rev-vdW-DF2 predicts that AlH(CH₃) adsorbed on the Al/Ir-terminated IrAl(110) surface (remark: a bond is so stretched that an adsorbate may be little more than its pieces) has a nearest surface Ir distance from adsorbate Al of 2.40 Å, a shortest aluminum-aluminum bond from adsorbate to surface of 2.94 Å, a nearest surface Ir distance from adsorbate H of 1.64 Å, a d(Al–C) in the adsorbate of 1.95 Å and a d(C–H) in the adsorbate of 1.10 Å.